Simulation summary

r²SCAN predicts that W at a Σ = 13 (431)[-111] symmetric tilt GB in face-centred cubic Cu (most stable site, solute coverage of 1 atom per 0.98 nm²) has a shortest W-Cu distance from the solute of 2.54 Å, a Bader charge of the W solute of 0.63 e, a Hirshfeld magnetic moment of the W solute of 0.00 μB and a Voronoi volume of the W solute of 14.0 Å³. r²SCAN ΔSCF on HSE06 geometries predicts that a C atom (bonded to 3 Si at 1.77 to 1.78 Å; 2.0 Å from the defect's centre; 5.3 Å into the 4H-SiC from the interface) at a Si vacancy (charge -3; spin moment 1 μB; 5.3 Å into the 4H-SiC from the interface) in a stack of SiO2 layer on the 4H-SiC(11-20) surface (remark: atoms' shifts narrowly missed their lab check; one small model of the interface; the mean of any spin-split line) has a core-level C 1s binding-energy shift (relative to the same atom without the defect) of -3.03 eV. r²SCAN+rVV10 gives one N2 molecule in amorphous Nb2O5 (remark: not checked against measurements; a learned potential made the glass; in some cells a lower path may be missing) a barrier to permeation (highest point of the easiest path through the glass, relative to the free gas, median over 5 cells) of 1.96 eV and a barrier to permeation with zero-point energy (highest point of the easiest path through the glass, relative to the free gas, median over 5 cells) of 2.03 eV. r²SCAN+rVV10 predicts that tetragonal (P42/nmc) HfO2 with Mg on 6.25% of the cation sites and W on 6.25% of the cation sites (stress-free, one quasi-random Hf28Mg2W2O64 cell) (remark: the tetragonal cell is distorted, and is tetragonal only on average) has an effective coordination number of Mg of 5.4, a mean bond length of Mg of 2.105 Å, an effective coordination number of Hf of 6.4, a mean bond length of Hf of 2.123 Å, an effective coordination number of W of 5.1 and a mean bond length of W of 1.880 Å.